## WMnNiAl (space group F4̄3m)
PBEsol results
remark: without LO-TO splitting
ω_max(Γ): 330 cm^-1